Calculated properties

- ordered Mg0.5Zn0.5Hf0.5Ti0.5N2 (space group P2/m, #10): PET-OMat-S (machine-learned potential) (remark: doubtful: the cell and its end members may not have kept one structure) mixing enthalpy with respect to P2/m Mg2HfTiN4 and P2/m Zn2HfTiN4 -13.08 meV atom⁻¹